DFT results

We ran r²SCAN on AlGa3P3N (Amm2) and found that its frequency of the lowest Γ-point optical mode (negative values denote imaginary frequencies) is 83.29 cm^-1.